1. wurtzite GaN (P63mc), Cd on Ga's site next to Si on Ga's site, charge 0, C1 symmetry: HSE06 at r2SCAN's lattice (remark: the defect has a further local mode, which wasn't calculated) mean distance from Si to 4 N neighbours (for the defect's Si) 1.773 Å